{"compound": "monoclinic Dy6WO12", "space_group": "#14", "method": "r2SCAN meta-GGA", "remark": "4f levels left out", "computed VBM–CBM gap [eV]": 3.27}
{"compound": "triclinic Cs4Te3SeS2", "space_group": "#1", "method": "an optimally tuned hybrid with spin-orbit coupling", "computed VBM–CBM gap [eV]": 2.14}
{"compound": "rhombohedral SnGeTe2", "space_group": "#160", "method": "HSE06 hybrid DFT", "computed VBM–CBM gap [eV]": 0.61}
{"compound": "monoclinic Cs4SnO4", "space_group": "#15", "system": "start: r²SCAN", "method": "GW (G₀W₀@r²SCAN)", "computed VBM–CBM gap [eV]": 4.65}
{"compound": "trigonal MgBr2", "space_group": "#164", "method": "HSE06 hybrid DFT", "computed VBM–CBM gap [eV]": 5.58, "expt.": "band gap = 8.2 eV"}
{"compound": "monoclinic LiLa2NbO6", "space_group": "#14", "method": "r2SCAN meta-GGA", "computed VBM–CBM gap [eV]": 3.95}
{"compound": "monoclinic Ge5P12Se5", "space_group": "#6", "method": "HSE06 hybrid DFT", "computed VBM–CBM gap [eV]": 1.07}
{"compound": "CoN", "space_group": "F-43m", "method": "HSE06 hybrid DFT", "computed VBM–CBM gap [eV]": 0.00}
{"compound": "rhombohedral Ba7HfZr6O21", "space_group": "#148", "method": "HSE06 hybrid DFT", "computed VBM–CBM gap [eV]": 4.75}
{"compound": "rhombohedral LuScO3", "space_group": "#148", "method": "r2SCAN meta-GGA", "computed VBM–CBM gap [eV]": 4.93}
{"compound": "Hf3Te2", "space_group": "I4/mmm", "method": "r²SCAN+rVV10", "computed VBM–CBM gap [eV]": 0.00}
{"compound": "monoclinic Ca11Bi2O11", "space_group": "#12", "method": "rev-vdW-DF2", "computed VBM–CBM gap [eV]": 0.00}